Simulation summary

amorphous Ga-Zn oxide (Ga:Zn = 5:1), O atom (of a hydroxyl; neighbours Ga at 1.90 Å (which has 4 O), Ga at 1.91 Å (4 O); H at 0.973 Å; 0.97 Å from the defect) at an O vacancy holding two H (charge +2; as one H on metal and a hydroxyl; the missing O was bonded to 2 Ga and 1 Zn; nearest metals Ga at 1.8 Å, Ga at 2.1 Å, Zn at 2.5 Å, Ga at 2.9 Å and Ga at 3.1 Å) by r2SCAN ΔSCF (remark: a learned potential made the glass; without the cell's charged background, about 0.2 eV higher per unit of positive charge) → core-level O 1s binding-energy shift (relative to its element's mean in the defect-free film) 2.11 eV